DFT results

- InGaZnO$_4$ in a low-density amorphous state at 4.75 g/cm³, Ga atom (bonded to 4 O; 3.86 Å from the defect) at an O vacancy (charge +2; the missing O was bonded to 2 In and 1 Zn; nearest metals Zn at 2.4 Å, Zn at 2.8 Å, In at 2.9 Å, Ga at 3.9 Å and Zn at 4.0 Å): LAK on r2SCAN geometries (remark: such values missed their lab check; a learned potential made the glass; includes a lasting rearrangement of the glass) quadrupole interaction constant C_Q of the ⁷¹Ga nucleus 23.2 MHz